| crystal | symmetry | case | method | result |
|---|---|---|---|---|
| Fe3Ni12Ge | Im-3m | (111) surface | DFT (r2SCAN) | surface energy γ 2.11 J m⁻² |
| orthorhombic CdTmCsTe$_{3}$ | #63 | (010) slab | r²SCAN+rVV10 | surface energy γ 0.29 J m⁻² |
| orthorhombic In$_{9}$Rh$_{4}$Mg$_{11}$ | #65 | - | DFT (r2SCAN) | density ρ 5.95 g/cm3; energy relative to the most stable decomposition products 32 meV/atom; E$_{coh}$ per atom 2.89 eV/atom; DOS at E$_{F}$ 0.38 per eV per atom |
| Ba5In2O2 | C2/m | (110) surface | r²SCAN+rVV10 | WF 1.99 eV |
| hexagonal ZnKSb | #194 | - | hybrid DFT (HSE06) | E$_{f}$ -0.49 eV/atom |
| Ce3In | Pm-3m | - | r²SCAN+rVV10 | net magnetization 1.11 Bohr magnetons per atom |
| orthorhombic Y$_{6}$SbSe$_{4}$ | #63 | - | r²SCAN+rVV10 | net magnetization 0.00 Bohr magnetons per atom |
| monoclinic AlGa$_{2}$AsTe$_{3}$ | #8 | - | G₀W₀@r²SCAN | bandgap calculated with G0W0 1.52 eV |